## cinnabar HgTe, +1% biaxial strain in the (0001) plane
r²SCAN results
mean electron effective mass: 0.46 electron masses
measured: unstrained HgTe (phase not stated): electron mass 0.03 m_e (bulk, approximate value)

## TeMoO₆ (P4mm)
GGA-PBEsol results
mean electron effective mass: 0.34 electron masses

## NaInRe₂O₈ (I-4)
GGA-PBEsol results
remark: doubtful
mean electron effective mass: 2.25 electron masses

## Y₂SiGeO₇ (Cm)
GLLB-SC results
mean electron effective mass: 0.53 electron masses

## rutile ZnF₂, +3% uniaxial strain along [001], other dimensions held
DFT-LDA results
mean electron effective mass: 0.42 electron masses

## CaSeO4 (Cmcm)
r²SCAN results
mean electron effective mass: 0.59 electron masses

## Ge₃ZrSn₂O₉ (P-3m1)
GGA-PBE results
mean electron effective mass: 0.49 electron masses

## ordered Ge₀.₅Si₀.₅O₂ (P2₁/c), +1% uniaxial strain along [010], other dimensions held
PW91 results
remark: doubtful: the differences between the cells may be largely numerical noise or rounding
mean electron effective mass: 0.36 electron masses

## CaMgCd₂Cl₈ (P2/m), +3.38% shear strain between [010] and [100]
PBE+D3(BJ) results
mean electron effective mass: 0.47 electron masses

## Hf₂ZrTiO₈ (R3m), at 6 GPa
GGA-PBE results
mean electron effective mass: 2.46 electron masses

## BeZnSTe (Cm), +0.8% biaxial strain in the (001) plane
GGA-PBEsol results
mean electron effective mass: 0.46 electron masses

## Cu2InGaO4 (P-3m1)
GGA-PBEsol results
mean electron effective mass: 0.46 electron masses

## Li2TaNbO6 (R3)
PW91 results
remark: doubtful
mean electron effective mass: 1.32 electron masses

## RbF, freestanding sheet
vdW-DF-cx results
remark: doubtful
mean electron effective mass: 0.60 electron masses

## InAuS3 (Cc), +1.5% biaxial strain in the (001) plane, other dimensions held
AM05 results
mean electron effective mass: 0.77 electron masses

## BaFCl (P4/nmm)
PW91 results
mean electron effective mass: 0.56 electron masses

## ordered In₀.₅Al₀.₅P (R3m), -2% biaxial strain in the (0001) plane
r²SCAN results
mean electron effective mass: 0.36 electron masses

## PbHfSi2O8 (Imm2)
GGA-PBEsol results
mean electron effective mass: 0.28 electron masses

## pyrargyrite (Ag₃SbS₃), at 2 GPa
PW91 results
mean electron effective mass: 0.42 electron masses

## ordered In₀.₅Ga₀.₅S (I222)
GGA-PBE results
remark: doubtful: the gap is so narrow that the bands may be inverted
mean electron effective mass: 0.38 electron masses

## stannite-type CuZn₂GaS₄
PBE+D3(BJ) results
mean electron effective mass: 0.16 electron masses

## chalcopyrite MgSiN₂ (I-42d), +1% uniaxial strain along [001], other dimensions held
GGA-PBE results
mean electron effective mass: 0.42 electron masses

## Sn2S3Se (Cm), -1.2% biaxial strain in the (100) plane
PBE+D3(BJ) results
remark: doubtful
mean electron effective mass: 0.32 electron masses

## K₃MoI₆ (Fm-3m)
PW91 results
remark: doubtful
mean electron effective mass: 1.35 electron masses

## Cd₂SnSiN₄ (Pc)
r2SCAN+rVV10 results
mean electron effective mass: 0.15 electron masses

## Ti2SiGeO8 (Imm2)
DFT-LDA results
mean electron effective mass: 1.20 electron masses

## Ba₃Ti₂SnO₉ (Amm2)
GGA-PBE results
mean electron effective mass: 2.55 electron masses

## Sn₂GeSiO₈ (Cmm2)
mBJ results
mean electron effective mass: 0.30 electron masses

## ordered Ge₀.₂₅Si₀.₇₅O₂ (Cmmm), +2.4% biaxial strain in the (001) plane
GLLB-SC results
mean electron effective mass: 0.45 electron masses

## pre-perovskite PbTiO₃, +2% uniaxial strain along [001]
GGA-PBE results
mean electron effective mass: 1.08 electron masses

## rosiaite-type NiSb₂O₆
WC results
mean electron effective mass: 0.26 electron masses

## Li₄Ti₂SnSiO₁₀ (P-4m2)
GGA-PBEsol results
mean electron effective mass: 2.20 electron masses